Computed values

| Formula | Space group | Functional | Result |
|---|---|---|---|
| La5Ir2Au | I4/mcm, No. 140 | r²SCAN | NN La–Ir separation 2.94 angstrom; NN La–Au separation 3.40 angstrom |
| CsZnPuSe3 | Cmcm, No. 63 | r2SCAN+rVV10 | NN Zn–Se separation 2.43 angstrom; NN Pu–Se separation 2.92 angstrom; NN Cs–Se separation 3.60 angstrom |
| YRh4In6 | I-42m, No. 121 | r²SCAN | NN Rh–In separation 2.62 angstrom; NN Y–Rh separation 3.19 angstrom |
| YbPo | Fm-3m | r2SCAN+rVV10 | NN Yb–Po separation 3.20 angstrom |
| Mn8O13F3 | P1 | r2SCAN+U | NN Mn–O separation 1.82 angstrom; NN Mn–F separation 1.95 angstrom |
| SrAu6Si2 | P4/mmm | r²SCAN | smallest silicon–silicon separation d_min 2.46 angstrom; NN Au–Si separation 2.51 angstrom; smallest gold–gold separation d_min 2.92 angstrom; NN Sr–Au separation 3.25 angstrom |
| Sc2PdSi | P21/m, No. 11 | r²SCAN | NN Pd–Si separation 2.61 angstrom; NN Sc–Pd separation 2.77 angstrom; NN Sc–Si separation 2.79 angstrom |
| Sr6SbAs2I3 | C2/m | r2SCAN+rVV10 | NN Sr–As separation 3.08 angstrom; NN Sr–Sb separation 3.22 angstrom; NN Sr–I separation 3.47 angstrom |
| Cs2GeW3O12 | C2, No. 5 | r²SCAN | NN W–O separation 1.81 angstrom; NN Ge–O separation 1.88 angstrom; NN Cs–O separation 3.09 angstrom |
| Li2CdIrF8 | Cmmm, No. 65 | r²SCAN | NN Ir–F separation 1.91 angstrom; NN Li–F separation 1.93 angstrom; NN Cd–F separation 2.11 angstrom |
| SnGeTeSe | R3m | r2SCAN+rVV10 | NN Sn–Se separation 2.75 angstrom; NN Ge–Te separation 2.77 angstrom |
| AgMgSn2Te4 | P2/m, No. 10 | r2SCAN+rVV10 | NN Mg–Te separation 2.96 angstrom; NN Ag–Te separation 2.98 angstrom; NN Sn–Te separation 3.09 angstrom |
| CaNiPtSi2 | I-4m2, No. 119 | r²SCAN | NN Ni–Si separation 2.38 angstrom; NN Pt–Si separation 2.38 angstrom; NN Ca–Si separation 3.12 angstrom |
| hurlbutite (CaBe2(PO4)2) | - | r²SCAN | NN P–O separation 1.51 angstrom; NN Be–O separation 1.59 angstrom; NN Ca–O separation 2.41 angstrom |
| YScCuIn | F-43m, No. 216 | r²SCAN | NN Sc–Cu separation 3.06 angstrom; NN Y–Cu separation 3.06 angstrom; NN Y–In separation 3.06 angstrom |
| In2GaNpCl6 | R3, No. 146 | r2SCAN+rVV10 | NN Np–Cl separation 2.74 angstrom; NN Ga–Cl separation 2.95 angstrom; NN In–Cl separation 2.99 angstrom |
| CdRuO4 | P2/c, No. 13 | r²SCAN | NN Ru–O separation 1.79 angstrom; NN Cd–O separation 2.20 angstrom |
| La2Au3Al4Sn | P-4m2, No. 115 | r²SCAN | NN Au–Al separation 2.48 angstrom; NN Al–Sn separation 2.72 angstrom; NN La–Al separation 3.37 angstrom |
| SrNi4P6 | C2/c, No. 15 | r²SCAN | NN Ni–P separation 2.18 angstrom; smallest phosphorus–phosphorus separation d_min 2.20 angstrom; NN Sr–Ni separation 2.70 angstrom |
| BaRh2AsP | Cmcm, No. 63 | r²SCAN | NN Rh–P separation 2.31 angstrom; NN Rh–As separation 2.48 angstrom; NN Ba–As separation 3.31 angstrom |
| NdBN2 | R-3c, No. 167 | r²SCAN | NN B–N separation 1.47 angstrom; NN Nd–N separation 2.51 angstrom |
| MgZnGeO4 | Imma, No. 74 | r²SCAN | NN Ge–O separation 1.78 angstrom; NN Mg–O separation 2.07 angstrom; NN Zn–O separation 2.09 angstrom |
| Ir2ZnB | Cmcm, No. 63 | r²SCAN | NN Ir–B separation 2.18 angstrom; NN Zn–B separation 2.56 angstrom |
| In3Sn2GeTe6 | C2/m, No. 12 | r2SCAN+rVV10 | NN Ge–Te separation 3.03 angstrom; NN In–Te separation 3.08 angstrom; NN Sn–Te separation 3.10 angstrom |